Calculated properties

[r2SCAN meta-GGA] ZnInAsSe in R3m, (11-20) surface, 16.7 Å film: VBM depth below vacuum = 5.4 eV
[LAK] D024 TiPd3 in P63/mmc, As substituting for Ti (site 2 of 2), 25% As: electronic density of states near the Fermi level (within about 0.4 eV) = 0.510 states/eV per atom
[optB88-vdW] NaPbIrH6 in F-43m, (110) surface, 7.8 Å film: E_vac − E_CBM = 3.0 eV
[r2SCAN meta-GGA] monoclinic Pb2HfTiO6 in Cm, monoclinic, neutral lead self-interstitial, 30 atoms per supercell (remark: doubtful: the cell, or its vacuum, may be too small for this result): calculated largest energy gap near the Fermi level = 1.106 eV, calculated gap between the highest occupied and lowest unoccupied levels = 0.000 eV
[GGA-PBEsol] cubic ScCuZnAl in F-43m, cubic, yttrium substituting for scandium, 1-in-8 replacement: electronic density of states near the Fermi level (within about 0.4 eV) = 0.292 states/eV per atom
[r2SCAN+SOC] alpha-iron disilicide, sodium substituting for iron, 25% Na doping: electronic density of states near the Fermi level (within about 0.4 eV) = 0.220 states/eV per atom, net spin magnetic moment per cell = 2.993 μB, largest local magnetic moment (spin contribution) = 1.302 μB, highest atom-resolved orbital moment mL in absolute value = 0.009 μB
[r2SCAN meta-GGA] tetragonal TaW2Mo3 in P4/mmm, tetragonal, tin substituting for tantalum, 1-in-4 replacement: cell parameter a = 3.174 Å, lattice constant c = 9.618 Å, average distance from the dopant site to its 8 nearest neighbors = 2.827 Å, ΔV_atom/V_atom = 0.602 %
[GAM] orthorhombic ScAgSnS3 in Cmcm, orthorhombic, (0 1 0) surface, 6.8 Å thick layer: calculated minimum direct energy gap = 1.862 eV
[rVV10] monoclinic Zr4Zn2In5 in P2/m, monoclinic: electronic density of states near the Fermi level (within about 0.4 eV) = 0.488 states/eV per atom
[r2SCAN meta-GGA] hexagonal HfZrSbAs in P63mc, hexagonal, neutral antimony-on-arsenic antisite, 32 atoms per supercell: electronic density of states near the Fermi level (within about 0.4 eV) = 0.303 states/eV per atom
[r2SCAN+D3(BJ)-ATM] monoclinic Ba3CuIn in C2/m, monoclinic, neutral barium monovacancy (4-fold site), 30 atoms per supercell, pure elements as reference (remark: doubtful: a reported test of magnetic order or of stability may not show what is said of it): E_form = 1.2 eV
[r2SCAN meta-GGA] Ti4Rh3 in R-3, neutral C interstitial, 28-atom cell: maximum host-atom displacement = 0.479 Å